{"formula": "two-atom system of uncharged He and Rh in free space", "case": "lowest-lying state found, measured from the free-atom dissociation limit", "xc": "scalar-relativistic r2SCAN", "remark": "not checked against measurements", "interatomic potential at 0.3 Å [eV]": 799.7, "interatomic potential at 0.35 Å [eV]": 557.7, "interatomic potential at 0.4 Å [eV]": 393.9, "interatomic potential at 0.45 Å [eV]": 282.0, "interatomic potential at 0.5 Å [eV]": 205.0, "interatomic potential at 0.6 Å [eV]": 113.3}
{"formula": "two-atom system of uncharged C and Ag in free space", "case": "lowest-lying state found, measured from the free-atom dissociation limit", "xc": "scalar-relativistic Hartree-Fock", "remark": "not checked against measurements", "interatomic potential at 0.45 Å [eV]": 797.5, "interatomic potential at 0.5 Å [eV]": 597.9, "interatomic potential at 0.6 Å [eV]": 337.7, "interatomic potential at 0.7 Å [eV]": 189.2, "interatomic potential at 0.8 Å [eV]": 108.4, "interatomic potential at 0.9 Å [eV]": 64.20}
{"formula": "gas-phase dissociative ionization e⁻ + CoMe(CO)2 → CoMe(CO)⁺ + CO + 2 e⁻", "xc": "PBE0-D3(BJ)//ωB97X-D3(BJ)", "remark": "not checked against measurements", "thermodynamic threshold (T = 0 K) [eV]": 8.77}
{"formula": "bare W(110)", "case": "reaction Hf(NEtMe)4 → C12H31HfN4* + H* (by C-H scission; Hf(NEtMe)4 = tetrakis(ethylmethylamido)hafnium) at a full inhibitor layer of ethanol (bound by EtOH → C2H5O* + ½ H2; 6.7 per nm²), less one molecule per cell,, 1.48 nm² cell, gas at 10 Pa", "xc": "transition-state theory on optB88-vdW//r2SCAN+rVV10", "remark": "not checked against measurements; assumes that the H is carried off; the reference layer relaxed to a lower form; with estimated vibrations", "log10(net TOF / s⁻¹) at 150 °C, without competing reactions": -17.2, "log10(net TOF / s⁻¹) at 250 °C, without competing reactions": -15.3, "log10(net TOF / s⁻¹) at 350 °C, without competing reactions": -14.0}
{"formula": "gas-phase silyl group transfer between MoOCl3 and SiH4 producing MoO(SiH3)Cl2 and HCl", "xc": "PBE0-D3(BJ)//ωB97X-D3(BJ)", "remark": "not checked against measurements", "H(TS) − H(separated reactants) at 298 K on the doublet (S = 1/2) surface [kJ mol⁻¹]": 87.1}
{"formula": "monoclinic HfO2", "sg": "P21/c", "case": "interstitial B, net spin 1 μB at charge -2 and 0 μB at charge -3, in a metastable form at charge -2", "xc": "HISS", "remark": "one charge is never the lowest (negative U); the host also self-traps holes; such values missed their lab check", "emission FWHM at 0 K for hole capture in charge state -3 [eV]": 0.48}
{"formula": "monoclinic HfO2, space group P21/c, doped with scandium (18.8% of cation sites) and containing 4.69% compensating oxygen vacancies", "case": "zero stress, one Hf26Sc6O61 special quasirandom structure (SQS)", "xc": "HSE06 on r2SCAN+rVV10 geometries", "remark": "not checked against measurements; the polar phase is strongly distorted; a more distorted form of the stress-free polar phase is lower", "HOMO energy relative to the polar Pca2_1 phase, anion-aligned [eV]": -0.10, "ΔE_CBM vs polar Pca21 phase (anion alignment) [eV]": -0.08}
{"formula": "CH2NH* -> CHNH* + H* on PtSi(011) with Si termination, in the b < a < c setting", "xc": "harmonic transition-state theory on rev-vdW-DF2", "remark": "this method missed its lab check on barriers", "200 °C forward rate constant, log10(k/s⁻¹)": 1.7, "300 °C forward rate constant, log10(k/s⁻¹)": 3.6, "400 °C forward rate constant, log10(k/s⁻¹)": 5.0, "log10 kb (s⁻¹ per site, unit coverages) at 300 °C": 6.4, "log10 of the reaction probability per incident gas molecule at 300 °C": 0.0}
{"formula": "H interstitial near the SiO2–Si(111) interface", "case": "9.0 Å on the Si side of interface 2, coordinated by 2 Si at charge +1 and by 1 Si at charge -1", "xc": "HSE06", "remark": "one site in one model; shallow levels aren't counted", "equilibrium charge state at EF = E_VBM of Si [e]": 1, "thermodynamically stable charge state for EF at the Si CBM [e]": -1}
{"formula": "wurtzite AlN", "sg": "P63mc", "case": "Hf on Al's site, charge +1", "xc": "HSE06 (partly with r2SCAN force constants) + T-matrix", "remark": "not checked against measurements; the defect's scattering is probably a little low; a weak resonance can come from the cell's size", "frequency of resonant phonon scattering [THz]": 3.0}
{"formula": "amorphous In2O3", "case": "In atom (bonded to 5 O; 3.32 Å from the defect) at interstitial H (charge +1; as a hydroxyl; nearest metals In at 2.7 Å, In at 2.7 Å, In at 2.8 Å, In at 3.1 Å and In at 3.3 Å)", "xc": "r²SCAN", "remark": "such values missed their lab check, which had only other elements; a learned potential made the glass; includes a lasting rearrangement of the glass", "nuclear quadrupole interaction constant C_Q(¹¹⁵In) [MHz]": 357, "quadrupole asymmetry parameter η": 0.84}
{"formula": "elementary step H2* + Cl* → HCl* + H* on IrAl(110) with mixed Al/Ir termination", "xc": "RPBE//rev-vdW-DF2", "remark": "not checked against measurements", "reaction energy for separately adsorbed reactants and products [eV]": 0.04}